Computed values

| formula | symmetry | case | functional | remark | result |
|---|---|---|---|---|---|
| bare tetragonal SrTiO3(001), TiO2-ended | - | ordered monolayer of the alcohol C4H10O (R-OH → RO* + H*, R = butyl, H* on a surface anion), molecules packed at 4.95 per nm², 3 to a cell | r2SCAN+rVV10 on rev-vdW-DF2 geometries | this kind of calculation missed its lab check; such changes were mostly too negative; protons moved, so the layer isn't quite the equation's product | work function shift ΔΦ on coating (vacuum-level step, excluding band bending) -1.17 eV |
| diamond-cubic Ge | - | complex of the vacancy and fluorine at an interstitial site, at the measured lattice, charge -3, atom: Ge with 4 Ge at 2.47 to 3.07 Å and 1 F at 2.67 Å, 2.0 Å from the defect | HSE06 ΔSCF on r2SCAN geometries | such values missed their lab check; one k-point can split like atoms by about 0.3 eV | ΔEB(Ge 2p) relative to the perfect crystal -1.29 eV |
| amorphous oxide of In and Zn in the atomic ratio 2:1 | - | O atom (bonded to 3 In and 1 Zn; 3.40 Å from the defect) at interstitial H (charge -1; as a hydroxyl; nearest metals Zn at 2.4 Å, Zn at 2.5 Å, In at 2.7 Å, In at 2.8 Å and In at 3.0 Å) | LAK on r2SCAN geometries | such values missed their lab check; a learned potential made the glass; metals trap two of the electrons, and in HSE06 such forms are almost never as stable as charge +1; includes a lasting rearrangement of the glass | ¹⁷O quadrupole coupling C_Q (eQV_zz/h) 2.45 MHz |
| Si0.5Ge0.5(100), with OH on each dimer's Si and H on its Ge, on alternate sides of the row | - | gain peak (mostly the antisymmetric Si-O stretch of O bonded to two Si) in the infrared difference spectrum (after less before, reacting groups only, field normal to the surface, 20 cm-1 line width) of the step O-H* + SiMe3(NMe2) → O-SiMe3* + HNMe2, 1.2 nm² cell | r2SCAN+rVV10 | not checked against measurements; one random arrangement of the alloy; the product may have lower forms | height-matched single-line IR intensity gained per simulation cell 190 km/mol |
| ordered In0.5Al0.5P | P-4m2 | molybdenum substitutional on aluminum | HSE06 | - | nearest-neighbour Mo–P distance, charge state +1 2.38 Å; off-center distance of the Mo dopant, charge state +1 0.01 Å; nearest-neighbour Mo–P distance, charge state 0 2.38 Å; off-center distance of the Mo dopant, charge state 0 0.00 Å; nearest-neighbour Mo–P distance, charge state -1 2.36 Å; off-center distance of the Mo dopant, charge state -1 0.01 Å |
| surface step Ni(CH2CHCH2)2* + H* → Ni(CH2CHCH2)* + CH3CHCH2* on the Ni/Si-terminated (010) surface of NiSi, indexed with axes b < a < c | - | - | rev-vdW-DF2 | this method missed its lab check; a much lower path may exist; only an estimate, as no saddle converged | energy barrier measured from the isolated adsorbed reactants 1.99 eV |
| N_O defect near the interface between amorphous HfO2 and the amorphous InGaZn4O7 beneath it | - | at a depth of 5.5 Å in amorphous HfO2 from interface 2, 4-fold coordinated by Hf | HSE06 | one site in one model | total spin magnetisation in charge state +1 0.00 Bohr magnetons; shortest bond length of the N atom, to O, charge state +1 1.482 Å; IAO atomic charge of N for the defect in charge state +1 -0.56 e |
| amorphous In-Ga-Zn oxide (In:Ga:Zn = 1:2:1) | - | In atom (bonded to 6 O; 3.86 Å from the defect) at an O vacancy (charge +2; the missing O was bonded to 1 In and 2 Ga; nearest metals In at 2.4 Å, Ga at 2.4 Å, Zn at 2.7 Å, Zn at 2.8 Å and Zn at 3.0 Å) | r2SCAN | such values missed their lab check, which had only other elements; a learned potential made the glass | ¹¹⁵In quadrupolar coupling constant C_Q 145 MHz; asymmetry parameter of the nuclear quadrupole interaction 0.57 |
| a single Pt adatom on Cu(110) under 3% of biaxial compression | - | - | r2SCAN+rVV10 | this method missed its lab check on metal adatoms; the adatom is metastable, as it's lower once it enters or rearranges the surface | adsorption energy relative to the free atom (negative = bound) -5.856 eV |
| hydroxylated α-cristobalite SiO2(101) (single silanols, 4.9 OH/nm²) | - | band of the O-H stretch of OH bonded to Si (one mode per cell) at the reacting site before the step Mg-O-H* + HfCl4 → Mg-O-HfCl3* + HCl (earlier: MgCp2 binds at O-H and loses Cp as CpH, then H2O replaces the grafted group's Cp with OH, releasing CpH), simulation cell of 1.6 nm² | PBEsol | such values missed their lab check in r2SCAN+rVV10; other bonds also changed, which the equation doesn't show | harmonic frequency 3621 1/cm |
| one Cl atom interacting with a free-standing 1H-WS2 monolayer containing one V_S on its top face | - | - | RPBE-D3(0) on r2SCAN+rVV10 geometries | barely checked against measurements | Eb (most stable site, vs. free atom, positive when bound) 2.51 eV; deepest-site binding energy relative to ½ Cl2 (negative if favourable) -1.21 eV; ΔE_trap at the deepest site (relative to a pristine-sheet adatom, negative if trapped) -1.66 eV |
| bilayer of BiTeBr (Te-Bi-Br from the bottom) in AbC AcB stacking | - | stacking sequence read from the bottom up, capital letters denote anions | optB86b-vdW | not checked against measurements | electrostatic potential difference (vacuum above minus vacuum below) -1538.9 mV; interlayer shear frequency ωS in the rigid-layer model 11.8 1/cm; ω_LBM (rigid layers) 22.2 1/cm |